Calculated properties

r2SCAN+SOC run on NbRh2W5 (space group #115) finished: DOS within ~0.2 eV of E_F = 1.083 states/eV per atom
MACE-MPA-0+D3(BJ) (machine-learned potential) run on GeTe4Zn2 (space group #121), uniaxial ε_[100] = +1.5%, ε_⊥ = 0 finished: lowest ω_opt(Γ) (< 0 if imaginary) = 51.18 cm-1
GGA-PBEsol run on Al3CoPt2 (space group #123) finished: cell volume per atom = 13.3 Å³ per atom
r2SCAN+D3(BJ) run on MoReS3Te (space group #156) finished: lowest ω_opt(Γ) (< 0 if imaginary) = 25.68 cm-1
GGA-PBEsol run on CdMg2O4Zn (space group #156) finished: C13 = 91.79 GPa, C33 = 183.0 GPa, C44 = 30.33 GPa, Poisson's ratio (Voigt–Reuss–Hill average) = 0.367, longitudinal sound velocity v_l (polycrystalline) = 5.915 km s⁻¹, isotropic aggregate V_S = 2.709 km s⁻¹
OFR2 run on Al5W (space group #155), uniaxial strain ε = +2.4% along [1-100] finished: cell volume per atom = 15.2 Å³ per atom
r²SCAN run on O2RbSc (space group #122), under 3 GPa pressure finished: lowest ω_opt(Γ) (< 0 if imaginary) = 86.70 cm-1, orientationally averaged electronic relative permittivity ε_r,∞ = 3.127, direction-averaged n(0) = 1.768, optical anisotropy Δn (n_e − n_o) = -0.048
r²SCAN run on ordered In0.75Al0.25Sb (space group #6) finished: cell volume per atom = 33.6 Å³ per atom
MACE-MPA-0 (machine-learned potential) run on Li2TiTeO6 (space group Fm-3m) (remark: without LO-TO splitting) finished: maximum zone-center phonon frequency (no LO-TO splitting) = 853 cm-1
DFT-LDA run on In7N2P5 (space group R3m) (remark: doubtful: it includes the strain energy of another functional's geometry) finished: E_f = -0.08 eV/atom
r²SCAN run on Al2As2InSb (space group #8) finished: mean Sb-site bond distance (CN = 4) = 2.690 Å
HSE06+D3 run on aluminum chloride (AlCl3) (space group #148), under 1.5 GPa pressure finished: calculated smallest direct gap = 7.002 eV